AuAlO2 (Pna21) by DFT-PBEsol (remark: without LO-TO splitting) → top zone-centre optical mode 824 cm⁻¹
Au4CuSi (P4/mmm) by AM05 → V/N 17.2 A^3/atom
W2Ta2Si7Ge (I4mm) by PET-MAD-S 1.6 (machine-learned potential) → V/N 14.0 A^3/atom
Ga₆P₃Sb₂As (Cm) by HSEsol → m_e* 0.22 m₀
YAgS₂ (P-42₁m) by r2SCAN+D3(BJ) → m_e* 0.50 m₀
AgPdZn2 (P4/mmm) by DFT-PBEsol → calculated E_g 0.00 eV
zinc-blende GaN (F-43m), +4.5% shear strain between [110] and [001] by DFT (r2SCAN) → ε(0) 10.0; vs measured: unstrained GaN (zincblende, F-43m): static permittivity = 9.3
Zr₂TaC₃ (Immm) by MS-B86bl → calculated E_g 0.00 eV